monoclinic YAgCd (C2/m) was studied in r2SCAN (remark: doubtful: it relaxed to a cell whose proportions differ from the given one's by over 8%), where its elastic Debye temperature equals 176.4 K. orthorhombic In₄PAsSb₂ (Aem2) (pressurized to 1 GPa) was studied in MACE-MPA-0 (machine-learned potential), where its volume equals 31.1 Å³/atom. Within PBEsol, monoclinic Na₂Se₅ (C2/m) is found to have a formation energy of -0.48 eV/atom. orthorhombic Hf₂TaNiSi₄ (Pmm2) was studied in r2SCAN, where its volume equals 15.5 Å³/atom. monoclinic Cu₇Sn₃ (C2/m) (ε_[001] = +3%, uniaxial) was studied in vdW-DF2, where its computed band gap equals 0.00 eV. Within rVV10, trigonal TiSn₃SSe₇ (P3m1) ((0001)-plane biaxial strain: +1.5%) is found to have an energy relative to the unstrained cell of 3.797 meV/atom and a mean in-plane stress, positive in tension of 1.536 GPa. monoclinic Zr₃TaSe₈ (P2/m) was studied in r2SCAN+rVV10, where its density equals 5.966 g/cm³ and its mean distance to the nearest neighbour equals 2.652 Å. Within PBEsol, trigonal In₂BN₃ (P3m1) (remark: doubtful: the gap is so narrow that the bands may be inverted) is found to have a hole mass (harmonic mean over directions) of 0.156 m_e.